First-principles data

When Co8SnGe [C2/m] is calculated with r2SCAN meta-GGA, the mean Co-site bond distance (CN = 11) is 2.562 angstrom.